Calculated properties

- elemental silicon, Au substitutional (Au_{Si}): HSE06 (remark: unreliable, as a larger cell changes the relaxation energy greatly) reorganization energy for hole capture by the q = -1 defect 0.14 eV
- alpha-aluminium oxide, Ag interstitial defect (Agᵢ), μ_tot(q = +1) = 0 μB, μ_tot(q = 0) = 1 μB: HISS (remark: the same atoms are lower as another defect; one charge is never the lowest (negative U); from an extrapolated curve; such values missed their lab check) E_rel (q = 0, from the q = +1 geometry) 2.13 eV, dimensionless Huang–Rhys coupling constant S for the defect relaxing in charge state 0 from its charge +1 geometry 54
- C (space group Fd-3m), Zn on C's site, net spin 2 μB at charge 0 and 1 μB at charge -1: r2SCAN (remark: the spin is unsure; such values missed their lab check) E_rel (q = 0, from the q = -1 geometry) 0.12 eV, dimensionless Huang–Rhys coupling constant S for the defect relaxing in charge state 0 from its charge -1 geometry 1.9, 1D effective phonon energy ħΩ, charge 0, 0/-1 CCD 63 meV, E_rel (q = -1, from the q = 0 geometry) 0.12 eV, dimensionless Huang–Rhys coupling constant S for the defect relaxing in charge state -1 from its charge 0 geometry 1.8, 1D effective phonon energy ħΩ, charge -1, 0/-1 CCD 65 meV
- cubic Y2O3 (space group Ia-3), Ge on Y's site, on the Y site with 6 O neighbours at a mean 2.28 Å, net spin 0 μB at charge -1 and 1 μB at charge -2, in a metastable form at charge -1: r2SCAN (remark: from an extrapolated curve; such values missed their lab check) E_rel (q = -2, from the q = -1 geometry) 1.51 eV